LDA predicts that undoped tetragonal HfO2 (P42/nmc) with charge-uncompensated vacancies on 3.12% of O sites (clamped to the polar phase's (111) plane at -2% biaxial strain, in its own lowest orientation, Hf32O62 cell) (remark: the same calculation in r2SCAN+rVV10 missed its lab check; the tetragonal cell is distorted, and is tetragonal only on average) has a mean static dielectric constant at fixed strain of 22.3, a strain-clamped static relative permittivity normal to the film, c axis at about 55° to the normal of 19.2, a smallest principal static relative permittivity, strain-clamped of 16.6, an intermediate principal clamped static permittivity ε^S of 21.8 and a largest principal static dielectric constant at fixed strain of 28.6.